Computed values

In3Pt12Sb in P4/mmm, No. 123 by DFT-r2SCAN → absorption of a small sphere in water (400 to 700 nm) 10 μm²/μm³, absorption of a small sphere in water (700 to 1350 nm) 2.5 μm²/μm³
Zr2AuAl2 in P4/mbm by DFT-r2SCAN → absorption of a small sphere in water (400 to 700 nm) 12 μm²/μm³, absorption of a small sphere in water (700 to 1350 nm) 4.3 μm²/μm³
Ag2Pd7Y3 in R-3m, No. 166 by DFT-r2SCAN → absorption of a small sphere in water (400 to 700 nm) 18 μm²/μm³, absorption of a small sphere in water (700 to 1350 nm) 4.6 μm²/μm³
Pa2H2SeS in P-3m1, No. 164 by DFT-r2SCAN → absorption of a small sphere in water (400 to 700 nm) 21 μm²/μm³, absorption of a small sphere in water (700 to 1350 nm) 9.0 μm²/μm³
ZrNb4 in C2/m by DFT-r2SCAN → absorption of a small sphere in water (400 to 700 nm) 15 μm²/μm³, absorption of a small sphere in water (700 to 1350 nm) 3.3 μm²/μm³
CaHf4N5 in R-3m by DFT-r2SCAN → absorption of a small sphere in water (400 to 700 nm) 52 μm²/μm³, absorption of a small sphere in water (700 to 1350 nm) 2.4 μm²/μm³
CuRh2Mg3 in P4/mmm, No. 123 by DFT-r2SCAN → absorption of a small sphere in water (400 to 700 nm) 22 μm²/μm³, absorption of a small sphere in water (700 to 1350 nm) 4.2 μm²/μm³
ScAg2Au in I-4m2 by DFT-r2SCAN → absorption of a small sphere in water (400 to 700 nm) 22 μm²/μm³, absorption of a small sphere in water (700 to 1350 nm) 6.4 μm²/μm³
ScTe in Fm-3m, No. 225 by r2SCAN+rVV10 → absorption of a small sphere in water (400 to 700 nm) 18 μm²/μm³, absorption of a small sphere in water (700 to 1350 nm) 20 μm²/μm³
YbPdZn in Pnma by DFT-r2SCAN → absorption of a small sphere in water (400 to 700 nm) 23 μm²/μm³, absorption of a small sphere in water (700 to 1350 nm) 4.8 μm²/μm³
MoTaTe4 in Pmn21, No. 31 by r2SCAN+rVV10 → absorption of a small sphere in water (400 to 700 nm) 10 μm²/μm³, absorption of a small sphere in water (700 to 1350 nm) 5.7 μm²/μm³
SnGaY2Ge in Pmmn, No. 59 by DFT-r2SCAN → absorption of a small sphere in water (400 to 700 nm) 14 μm²/μm³, absorption of a small sphere in water (700 to 1350 nm) 4.8 μm²/μm³
Rh5Mo3 in Amm2, No. 38 by DFT-r2SCAN → absorption of a small sphere in water (400 to 700 nm) 6.6 μm²/μm³, absorption of a small sphere in water (700 to 1350 nm) 2.7 μm²/μm³
Bi2RhNi in P-3m1, No. 164 by DFT-r2SCAN → absorption of a small sphere in water (400 to 700 nm) 16 μm²/μm³, absorption of a small sphere in water (700 to 1350 nm) 4.5 μm²/μm³
RhLa2Te in R-3m, No. 166 by r2SCAN+rVV10 → absorption of a small sphere in water (400 to 700 nm) 11 μm²/μm³, absorption of a small sphere in water (700 to 1350 nm) 6.8 μm²/μm³
Ga2Mg6N in Fm-3m, No. 225 by DFT-r2SCAN → absorption of a small sphere in water (400 to 700 nm) 15 μm²/μm³, absorption of a small sphere in water (700 to 1350 nm) 6.1 μm²/μm³
Pd6MgCa in P4/mmm, No. 123 by DFT-r2SCAN → absorption of a small sphere in water (400 to 700 nm) 19 μm²/μm³, absorption of a small sphere in water (700 to 1350 nm) 5.6 μm²/μm³
AuScTe2 in Amm2 by r2SCAN+rVV10 → absorption of a small sphere in water (400 to 700 nm) 15 μm²/μm³, absorption of a small sphere in water (700 to 1350 nm) 6.9 μm²/μm³
Zn3AuRh2 in P4/mmm, No. 123 by DFT-r2SCAN → absorption of a small sphere in water (400 to 700 nm) 20 μm²/μm³, absorption of a small sphere in water (700 to 1350 nm) 5.1 μm²/μm³
Ta5InS8 in C2/m, No. 12 by DFT-r2SCAN → absorption of a small sphere in water (400 to 700 nm) 12 μm²/μm³, absorption of a small sphere in water (700 to 1350 nm) 6.0 μm²/μm³
Cu6Ba2P3 in P-62m, No. 189 by DFT-r2SCAN → absorption of a small sphere in water (400 to 700 nm) 17 μm²/μm³, absorption of a small sphere in water (700 to 1350 nm) 4.4 μm²/μm³
CaNi5In7 in Imm2 by DFT-r2SCAN → absorption of a small sphere in water (400 to 700 nm) 14 μm²/μm³, absorption of a small sphere in water (700 to 1350 nm) 5.7 μm²/μm³
PdNiGe2 in P21/m, No. 11 by DFT-r2SCAN → absorption of a small sphere in water (400 to 700 nm) 13 μm²/μm³, absorption of a small sphere in water (700 to 1350 nm) 5.5 μm²/μm³
BiSnBa2Sb in Pmmn, No. 59 by r2SCAN+rVV10 → absorption of a small sphere in water (400 to 700 nm) 15 μm²/μm³, absorption of a small sphere in water (700 to 1350 nm) 4.3 μm²/μm³
Pt2Ni5Fe in I4/mmm, No. 139 by DFT-r2SCAN → absorption of a small sphere in water (400 to 700 nm) 13 μm²/μm³, absorption of a small sphere in water (700 to 1350 nm) 3.1 μm²/μm³
WPt in Pmma by DFT-r2SCAN → absorption of a small sphere in water (400 to 700 nm) 9.1 μm²/μm³, absorption of a small sphere in water (700 to 1350 nm) 3.9 μm²/μm³
Rh3NiGe4 in Pm, No. 6 by DFT-r2SCAN → absorption of a small sphere in water (400 to 700 nm) 12 μm²/μm³, absorption of a small sphere in water (700 to 1350 nm) 3.8 μm²/μm³
Nb3Bi2Se6 in P63/mcm, No. 193 by r2SCAN+rVV10 → absorption of a small sphere in water (400 to 700 nm) 11 μm²/μm³, absorption of a small sphere in water (700 to 1350 nm) 4.2 μm²/μm³
La3PSe2 in Immm, No. 71 by r2SCAN+rVV10 → absorption of a small sphere in water (400 to 700 nm) 11 μm²/μm³, absorption of a small sphere in water (700 to 1350 nm) 29 μm²/μm³
Cd2Ag3Ba in P6/mmm, No. 191 by DFT-r2SCAN → absorption of a small sphere in water (400 to 700 nm) 31 μm²/μm³, absorption of a small sphere in water (700 to 1350 nm) 3.1 μm²/μm³
BiNiMgLa2 in P4/mmm, No. 123 by r2SCAN+rVV10 → absorption of a small sphere in water (400 to 700 nm) 13 μm²/μm³, absorption of a small sphere in water (700 to 1350 nm) 6.1 μm²/μm³
Al9Ni2Sr in P6/mmm, No. 191 by DFT-r2SCAN → absorption of a small sphere in water (400 to 700 nm) 9.3 μm²/μm³, absorption of a small sphere in water (700 to 1350 nm) 3.8 μm²/μm³